{"compound": "(101) surface of α-cristobalite SiO2 with 4.9 Q³ silanols per nm²", "system": "reaction O-GaEt2* + H2O2 → O-GaEt(OEt)* + H2O (oxidant's insertion; following O-H* + GaEt3 → O-GaEt2* + C2H6; the grafted Ga is bonded to one O and one OH of the surface), 1.63 nm² cell", "method": "rev-vdW-DF2//r2SCAN+rVV10", "remark": "not checked against measurements; a higher saddle may lie on the way; the saddle covers only a later part of the step", "forward barrier relative to the initial state of the path [eV]": 0.72, "energy of the activated complex with the isolated reactants taken as zero [eV]": -3.51, "overall barrier for reaction and desorption, taken as the largest uphill energy difference from any earlier to any later state [eV]": 0.78}
{"compound": "(0001) face of beta-Si3N4 bearing 6.0 fluorine atoms and 6.0 NH per square nanometer", "system": "ligand transfer F* + Hacac → acac* + HF, which hands acac to a top Si atom (originally bonded to 3 N and 1 F), 1.50 nm² cell", "method": "HSE06-D3(BJ)//r2SCAN+rVV10", "remark": "r2SCAN+rVV10 missed its lab check on barriers", "activation energy from the adsorbed state [eV]": 2.10, "relative energy of the transition state, with the separated reactants as zero [eV]": 1.56, "reverse barrier from the adsorbed products [eV]": 1.27, "effective barrier including desorption, defined as the largest rise from any state to a later state [eV]": 2.10}
{"compound": "Si(100)(2×1) with two Cl atoms per dimer (one on each Si)", "system": "etch step Cl(g) → Cl (on the site's own Si), with the surface's Ge-Si parted (the first reaction of Cl• near the Si-Si back bond of (*Ge)(*Si)SiCl2; once the site has reacted with 1 Cl2; Ge in place of one of the site's Si neighbours), 1.18 nm² cell", "method": "r2SCAN+rVV10", "remark": "this method missed its lab check on barriers; another bond may react more easily; includes the strain of a crowded layer; semilocal DFT tends to lower or remove radicals' barriers", "activation energy from the adsorbed state [eV]": 0.08, "reverse barrier [eV]": 2.30}
{"compound": "otherwise H-covered 3C-SiC(001)-2×1", "system": "reaction CH3Cl(g) → CH3* + Cl* (dissociative adsorption) at the two atoms of one dimer (bare Si and bare Si), 1.52 nm² cell", "method": "HSE06-D3(BJ)//r2SCAN+rVV10", "remark": "r2SCAN+rVV10 missed its lab check on barriers", "activation energy from the adsorbed state [eV]": 0.65, "ΔE‡ measured from the infinitely separated reactants [eV]": -0.20, "reverse barrier [eV]": 4.60}
{"compound": "bare Ge(100), with buckled dimers (p(2×2))", "system": "reaction SiCl3* → SiCl2* + Cl* (further dissociation; following Si2Cl6 → SiCl3* + SiCl3*; the grafted Si is bonded to one Ge of the surface; SiCl3 = trichlorosilyl), 1.28 nm² cell", "method": "RPBE//r2SCAN+rVV10", "remark": "not checked against measurements; the saddle may be that of another motion", "activation barrier [eV]": 1.07, "reverse barrier [eV]": 0.80}
{"compound": "otherwise bare Si0.5Ge0.5(001)-2×1 surface, biaxially strained by −2.0% to match the in-plane lattice of Si", "system": "reaction Ge2H5* → GeH2* + GeH3* (decomposition of an adsorbed fragment; the group's GeH3 moves to a surface Si atom that is three or more bonds from its site, and its Ge atom bonds to a surface Ge atom that is two bonds from its site) at the two atoms of one dimer (Si-Ge2H5 and Si-H), 2.36 nm² cell", "method": "r2SCAN+rVV10", "remark": "this method missed its lab check on barriers; a bare dimer is flat rather than buckled in some state; a state with two lone dangling bonds may have a lower, spin-polarized form; one random arrangement of the alloy; other bonds change too; the forward barrier counts from a state in which a bond has already changed; the surface rearranged as it relaxed", "E_a from the start of the path [eV]": 1.54, "E_b,rev from an intermediate state [eV]": 0.50}